First-principles data

Calculations on Ru(acac)2* + O* → Ru(CH3C(O)CHC(CH2)O)(acac)* + OH* on Ru(0001) (acac: acetylacetonate) with optB88-vdW//rev-vdW-DF2 (remark: this method puts whole depositions too far uphill) yield a reaction energy (each species adsorbed separately) of 0.09 eV. With optB88-vdW//rev-vdW-DF2, we obtain for MoO(OH)(ads) → MoO2(ads) + H(ads) on the Mo(110) surface (remark: this method puts whole depositions too far uphill) a reaction energy (each species adsorbed separately) of -0.94 eV. With optB88-vdW//r2SCAN+rVV10, we obtain for the reaction Ru(tmm)(CO)3 → Ru(tmm)(CO)2* + CO (Ru(tmm)(CO)3 = tricarbonyl(trimethylenemethane)ruthenium) at a full inhibitor layer of aniline (bound by aniline → C6H6N* + H*; 1.4 per nm²), less one molecule per cell, on dehydrated a-SiO2 (1.4 free OH nm⁻², strained and exposed Si) (1.45 nm² cell) (remark: not checked against measurements; one patch of a glass that a learned potential made; the slab has a lower form) a reaction energy (from the separated reactants to the adsorbed products) of 0.23 eV and a reaction energy (from the separated reactants to the separated products) of 0.46 eV. With optB88-vdW//rev-vdW-DF2, we obtain for the reaction SiCl2* → SiCl* + Cl* on Ir(111) (remark: not checked against measurements) a reaction energy (each species adsorbed separately) of -0.19 eV.